First-principles data

Task: estimate the LDA+U result for a neutral H vacancy in H2CoO2 in C2/m (30-atom cell).
Answer: total magnetization of the cell 1 μ_B and largest atomic spin magnetic moment 3.073 μ_B

Q: What does vdW-DF-C09 give for a film, in (100) orientation, of intermetallic LaGaAl (film thickness ~13 Å, plane indexed on the ordered lattice)?
A: The density of states N(E) averaged over approximately EF ± 0.2 eV is 0.941 states/eV per atom.

Task: estimate the PBEsol result for the (111) cubic intermetallic CrAu₃ surface in No. 221 (4.7 Å thick layer).
Answer: magnetic moment 1.09 μ_B/atom

Task: estimate the LDA result for a Te-on-S substitution (site 2 of 4) in trigonal indium gallium sulfide (InGa₃S₄) in No. 156 (sublattice concentration 1/16) (remark: doubtful: it includes the strain energy of another functional's geometry).
Answer: substitution energy E_sub 1.03 eV

Q: What does PBEsol give for the (110) surface of TiRu2Al in P4/mmm (6.4 Å film)?
A: The density of states N(E) averaged over approximately EF ± 0.2 eV is 0.862 states/eV per atom.

Q: What does PBE+D3(BJ) give for monoclinic In₃TeSeS in No. 8?
A: The average interlayer distance d is 8.537 Å.

Q: What does PBE give for the (11-20) surface of wurtzite BP in P63mc (14.4 Å film)?
A: The conduction band minimum below the vacuum level is 4.41 eV.

Task: estimate the LAK result for a Mg-on-In substitution (next to 1 Au, 5 In, 3 Ni and 2 Pd) in monoclinic intermetallic Pd₂Ni₂AuIn₅ in No. 6 (doped with 20% magnesium).
Answer: density of states N(E) averaged over approximately EF ± 0.4 eV 0.455 states/eV per atom

Q: What does PBE give for a film, in (001) orientation, of nickel silicide (NiSi) (thickness t ≈ 8 Å)?
A: The work function is 4.53 eV.

Task: estimate the PBE+D3(BJ) result for a film, in (111) orientation, of intermetallic LiCd (approximately 8 Å thick, with In on the outermost Cd sites).
Answer: density of states N(E) averaged over approximately EF ± 0.2 eV 0.433 states/eV per atom

Task: estimate the PET-MAD-S 1.6 (machine-learned potential) result for a Te-on-Se substitution (site 2 of 3) in trigonal Ti₂SSe₃ in No. 156 (sublattice concentration 1/12) (remark: doubtful: it includes the strain energy of another functional's geometry).
Answer: substitution energy E_sub 0.75 eV

Q: What does HSE06@PBE give for monoclinic magnesium cadmium zinc oxide (MgCdZn₂O₄) in No. 8?
A: The calculated band gap Eg is 2.46 eV.